Computed values

At the DD-PBE0 on HSE06 geometries level, Ge on Al's site next to Li on Al's site in wurtzite AlN (P63mc) (charge +1, spin 1, about C1 symmetry, nucleus: Al with 4 N at 1.86 to 1.89 Å, 1.89 Å from the atom with the most spin) (remark: the ground state is unsure; the isotropic part lacks core polarization) shows an isotropic component of the aluminum-27 hyperfine interaction of -13.7 MHz and a b(²⁷Al) = (A∥ − A_iso)/2 of 0.53 MHz.